Task: estimate the vdW-DF-cx result for LaMoSbO$_{6}$ (space group P312).
Answer: formation energy from the elements -2.4 eV per atom

Q: What does rVV10 give for 6R-TaSe$_{2}$ ((0001)-plane biaxial strain: +0.5%)?
A: The near-Fermi-level density of states (DOS, window half-width ≈ 0.2 eV) is 0.670 states/eV per atom, the strain energy per atom is 0.588 meV/atom and the ⟨σ$_{∥}$⟩ (tension positive) is 0.837 GPa.

Q: What does MACE-MPA-0 (machine-learned potential) give for AlNi$_{2}$Cu$_{5}$ (space group C2/m)?
A: The isotropic shear modulus μ (Hill approximation) is 52.03 GPa, the Young's modulus (Voigt–Reuss–Hill average) is 139.2 GPa, the Hill-averaged Poisson ratio is 0.338, the longitudinal acoustic velocity (polycrystalline average) is 5.116 km s⁻¹, the polycrystalline transverse sound velocity is 2.533 km s⁻¹ and the elastic Debye temperature θ$_{D}$ is 371.5 K.

Task: estimate the r²SCAN+rVV10 result for Fe2Pt3Ni7 (space group C2/m).
Answer: magnetization M 1.1 μ_B/atom

Task: estimate the DFT-r2SCAN result for Fe9Al2Pt (space group P-3m1).
Answer: magnetization M 2.0 μ_B/atom

Task: estimate the TASK result for NbS2 (space group R3m).
Answer: theoretical band gap 0.0 eV
Experiment gives NbS2 (2H, P63/mmc) a band gap of 0 eV (a metal, no gap).

Q: What does DFT-r2SCAN give for Ga$_{8}$Si$_{3}$GeO$_{4}$ (space group C2) ((100)-plane biaxial strain: -1.5%)?
A: The volume per atom is 16 Å³ per atom.

Q: What does RPA@r²SCAN give for Ag$_{4}$BaAs$_{2}$ (space group R$\bar{3}$m)?
A: The formation energy from the elements is -0.4 eV per atom.

Task: estimate the DFT (LDA) result for MgCd$_{4}$Zn$_{3}$Te$_{8}$ (space group P3m1).
Answer: CBM effective mass 0.06 m0

Task: estimate the DFT-PBEsol result for Sr$_{2}$Zr$_{3}$O$_{8}$ (space group C2/m).
Answer: volume per atom 15 Å³ per atom

Q: What does DFT-PBEsol give for ZnCuAg$_{3}$ (space group Cm) (cell parameters taken from ZnAuAg$_{3}$)?
A: The near-Fermi-level density of states (DOS, window half-width ≈ 0.4 eV) is 0.284 states/eV per atom.

Task: estimate the DFT-HSE06 result for Cs2PdS2 (space group Cmc21) (-3.6% biaxial strain in the (100) plane).
Answer: theoretical minimum direct band gap 2.487 eV and ⟨σ$_{∥}$⟩ (tension positive) -2.739 GPa